compound & space group & case & theory & result \\
\hline
(NO)F·3HF & Cc & - & r2SCAN+rVV10 & elastic shear modulus 10 GPa; modulus of elasticity 25 GPa \\
GaSiCN & P3m1 & temperature: 300 & r²SCAN & phonon thermal conductivity along the c axis at 300 K from r2SCAN Boltzmann transport calculations 174.80 W/(m K) \\
Co2FeSi & Fm-3m & (110) surface & r²SCAN & surface energy per unit area 2.32 J/m^2 \\
Ag$_{2}$CaNa & Fm$\bar{3}$m & - & r²SCAN & V/N 23.6 Å³ per atom \\
CaAlO(BO3) & Ccc2 & - & HSE06 & calculated VBM–CBM gap 6.59 eV \\
GaGeO$_{3}$ & P$\bar{3}$1m & - & r²SCAN & elastic shear modulus 63 GPa; modulus of elasticity 165 GPa \\
Ge$_{2}$Te$_{3}$ & R$\bar{3}$ & - & r2SCAN+D4 & net spin moment 0.00 Bohr magnetons per atom \\
ordered Ga$_{0.4}$Al$_{0.6}$Ge$_{2}$P & Pmm2 & - & HSE06 & calculated VBM–CBM gap 1.01 eV \\